DFT results

## Pb₄SnS₄Se (space group C2/m), neutral interstitial tin (Snᵢ), 30 atoms per supercell, pure elements as reference
PET-MAD-S 1.6 (machine-learned potential) results
defect formation energy: 2.80 eV

## Y₃AlSe₂(001) surface (space group Immm), thickness t = 6.3 Å
LDA results
work function: 3.30 eV

## Rb₂K₂Zn₂SiGe (space group Amm2)
vdW-DF2 results
volume: 35.4 Å³/atom

## Mo₄Se₃Te₅ (space group Pm), bromine substitutional on selenium (Br_{Se}) (site 1 of 3), 1 of 6 replaced
r2SCAN+rVV10 results
lattice constant a: 6.000 Å
lattice constant b: 3.471 Å
lattice constant c: 13.81 Å
mean distance from the doped site to its 3 nearest neighbours: 2.647 Å
change in volume per atom: 0.702 %

## In2Ga2Te3S3 (space group Cm)
r2SCAN+D3(BJ) results
onset of strong absorption (10 per μm): 1.995 eV
reflectance at 589 nm: 31.57 %
refractive index at 589 nm: 3.463
extinction coefficient at 589 nm: 0.569
refractive index at 193 nm: 1.785

## Ag₂Al(100) surface (space group P4/nmm), thickness t = 5.7 Å
PBEsol results
density of states within about 0.2 eV of the Fermi level: 0.309 states/eV per atom

## Al₆PAs₃Sb₂ (space group Pm), neutral lithium interstitial (Liᵢ), 24 atoms per supercell, pure elements as reference
r²SCAN results
defect formation energy: 0.46 eV

## HfTi₄C₅ (space group I4/m), neutral missing carbon atom (V_{C}) (next to 1 Hf and 5 Ti), 40-atom simulation cell
TM results
density of states within about 0.4 eV of the Fermi level: 0.190 states/eV per atom

## Au₄CuSn₃ (space group P6̄m2), nickel substitutional on copper (Ni_{Cu}), 1 of 4 replaced
r²SCAN results
density of states within about 0.4 eV of the Fermi level: 0.436 states/eV per atom

## SnGe₅ (space group P6₃mc), neutral lithium interstitial (Liᵢ), 48-atom simulation cell
r²SCAN results
largest shift of a host atom: 0.055 Å

## Gd₃Pd₃CdSn₂ (space group Amm2)
PET-OMat-S (machine-learned potential) results
bulk modulus: 82 GPa

## Cs₄Se₂TeS₃ (space group P1)
HSEsol results
remark: doubtful: it includes the strain energy of another functional's geometry
energy of mixing from Cs2SeS2 and Cs2SeTe2 in the Cmc21 structure: 14.06 meV/atom